{"formula": "CH₃NH* → CH₃* + NH* on Si-terminated Mo₅Si₃(110)", "xc": "harmonic transition-state theory on RPBE//rev-vdW-DF2", "base-10 logarithm of the forward reaction rate constant in s⁻¹ at 200 °C": -11.8, "base-10 logarithm of the forward reaction rate constant in s⁻¹ at 300 °C": -7.3, "base-10 logarithm of the forward reaction rate constant in s⁻¹ at 400 °C": -4.1, "log10 of the reverse rate constant in s⁻¹ at 300 °C, per site at unit coverages": -10.1}